Simulation summary

A Zn atom (bonded to 4 O; 2.58 Å from the defect) at interstitial H (charge +1; as a hydroxyl; nearest metals Zn at 2.4 Å, Zn at 2.4 Å, Zn at 2.5 Å, Zn at 2.6 Å and Zn at 2.8 Å) in amorphous Ga-Zn-O with Ga:Zn = 1:5 was studied in LAK on r2SCAN geometries (remark: such values missed their lab check; a learned potential made the glass; includes a lasting rearrangement of the glass), where its quadrupole coupling C_Q of ⁶⁷Zn equals -16.9 MHz.
A Zn atom (bonded to 4 O; 3.08 Å from the defect) at interstitial H (charge +1; as a hydroxyl; nearest metals Zn at 2.2 Å, Zn at 2.4 Å, Zn at 2.5 Å, Zn at 2.6 Å and Zn at 3.0 Å) in amorphous In-Zn-O with In:Zn = 1:5 was studied in HSE06 on r2SCAN geometries (remark: such values missed their lab check; a learned potential made the glass; includes a lasting rearrangement of the glass), where its quadrupole coupling C_Q of ⁶⁷Zn equals 23.6 MHz.
Within r²SCAN, a Zn atom (bonded to 4 O; 2.83 Å from the defect) at an O vacancy (charge +2; the missing O was bonded to 3 In; nearest metals In at 2.4 Å, In at 2.5 Å, Zn at 2.8 Å, In at 3.2 Å and In at 3.4 Å) in amorphous In-Zn-O with In:Zn = 2:1 (remark: such values missed their lab check; a learned potential made the glass) is found to have a quadrupole coupling C_Q of ⁶⁷Zn of -15.1 MHz and a field-gradient asymmetry η of 0.24.
A Zn atom (bonded to 4 O; 3.68 Å from the defect) (the lower in coupling of 2 such) at an O vacancy with one H 4.2 Å away (charge -1; as H on metal; the missing O was bonded to 1 Ga and 3 Zn; the metals nearest to the vacant site are Zn at 1.4 Å, Zn at 1.4 Å, Zn at 1.6 Å, Zn at 3.4 Å and Zn at 3.4 Å) in amorphous In-Ga-Zn oxide (In:Ga:Zn = 1:3:6) was studied in HSE06 on r2SCAN geometries (remark: such values missed their lab check; a learned potential made the glass; metals trap two of the electrons, and in HSE06 such forms are almost never as stable as charge +1), where its quadrupole coupling C_Q of ⁶⁷Zn equals 20.0 MHz.
Within HSE06 on r2SCAN geometries, a Zn atom (with a share of the trapped electrons; neighbours O at 1.97, 1.99 and 2.05 Å; nearest metal Ga at 2.34 Å; 2.59 Å from the defect) at interstitial H (charge -1; as a hydroxyl; nearest metals Zn at 2.5 Å, Zn at 2.6 Å, Zn at 3.0 Å, Ga at 3.0 Å and Zn at 3.2 Å) in amorphous Ga-Zn-O with Ga:Zn = 1:1 (remark: such values missed their lab check; a learned potential made the glass; metals trap two of the electrons) is found to have a quadrupole coupling C_Q of ⁶⁷Zn of -29.4 MHz and a field-gradient asymmetry η of 0.37.
Within r²SCAN, a Zn atom (neighbours O at 1.90, 1.96, 1.98 and 1.98 Å; nearest metal In at 3.06 Å; 2.43 Å from the defect) at interstitial H (charge +1; as a hydroxyl; nearest metals Zn at 2.4 Å, Zn at 2.4 Å, In at 2.6 Å, Ga at 2.7 Å and In at 2.9 Å) in amorphous oxide with a metal composition of In:Ga:Zn = 5:1:6 (remark: such values missed their lab check; a learned potential made the glass) is found to have a quadrupole coupling C_Q of ⁶⁷Zn of 10.3 MHz and a field-gradient asymmetry η of 0.46.
A Zn atom (bonded to 5 O; 3.86 Å from the defect) at an O vacancy with one H 2.5 Å away (charge -1; as H on metal; the missing O was bonded to 1 In and 3 Zn; the metals nearest to the vacant site are Zn at 1.5 Å, Zn at 1.7 Å, In at 2.1 Å, Zn at 2.1 Å and Zn at 3.1 Å) in amorphous In-Zn oxide (In:Zn = 1:3) was studied in LAK on r2SCAN geometries (remark: such values missed their lab check; a learned potential made the glass; it may ionize in a larger cell; metals trap two of the electrons, and in HSE06 such forms are almost never as stable as charge +1; the sign means little, as η is near 1), where its quadrupole coupling C_Q of ⁶⁷Zn equals 12.3 MHz.
Within r²SCAN, a Zn atom (bonded to 5 O; 3.21 Å from the defect) at an O vacancy holding one H (charge -1; as H on metal; the missing O was bonded to 1 In, 2 Ga and 1 Zn; nearest metals Ga at 1.5 Å, Zn at 1.7 Å, In at 2.4 Å, Ga at 2.5 Å and Ga at 2.9 Å) in amorphous InGaZnO4 (remark: such values missed their lab check; a learned potential made the glass; it may ionize in a larger cell; metals trap two of the electrons, and in HSE06 such forms are almost never as stable as charge +1) is found to have a quadrupole coupling C_Q of ⁶⁷Zn of 16.5 MHz and a field-gradient asymmetry η of 0.82.
Within HSE06 on r2SCAN geometries, a Zn atom (bonded to 4 O; 3.10 Å from the defect) at an O vacancy holding two H (charge +2; as one H on metal and a hydroxyl; the missing O was bonded to 2 In, 1 Ga and 1 Zn; nearest metals Zn at 2.0 Å, In at 2.2 Å, In at 2.3 Å, Ga at 2.5 Å and In at 3.4 Å) in amorphous oxide with a metal composition of In:Ga:Zn = 1:2:1 (remark: such values missed their lab check; a learned potential made the glass) is found to have a quadrupole coupling C_Q of ⁶⁷Zn of 33.2 MHz.
A Zn atom (bonded to 4 O; 3.77 Å from the defect) at an O vacancy with one H 3.7 Å away (charge -1; as H on metal; the missing O was bonded to 2 Ga and 1 Zn; the metals nearest to the vacant site are Zn at 1.4 Å, In at 1.9 Å, Zn at 2.3 Å, Ga at 3.0 Å and Zn at 3.3 Å) in amorphous oxide with a metal composition of In:Ga:Zn = 1:1:2 was studied in LAK on r2SCAN geometries (remark: such values missed their lab check; a learned potential made the glass; metals trap two of the electrons, and in HSE06 such forms are almost never as stable as charge +1), where its quadrupole coupling C_Q of ⁶⁷Zn equals 25.3 MHz.
Within r²SCAN, a Zn atom (bonded to 4 O at 1.90 to 2.05 Å) in amorphous In-Zn-O with In:Zn = 1:2 (undefected host, quenched structure no. 6) (remark: such values missed their lab check; a learned potential made the glass) is found to have a quadrupole coupling C_Q of ⁶⁷Zn of -20.0 MHz and a field-gradient asymmetry η of 0.39.
Within LAK on r2SCAN geometries, a Zn atom (bonded to 4 O; 3.85 Å from the defect) at interstitial H (charge -1; as a hydroxyl; nearest metals In at 2.3 Å, Zn at 2.5 Å, In at 2.5 Å, In at 2.7 Å and Zn at 3.0 Å) in amorphous oxide with a metal composition of In:Ga:Zn = 5:1:3 (remark: such values missed their lab check; a learned potential made the glass; metals trap two of the electrons, and in HSE06 such forms are almost never as stable as charge +1; includes a lasting rearrangement of the glass) is found to have a quadrupole coupling C_Q of ⁶⁷Zn of 21.1 MHz.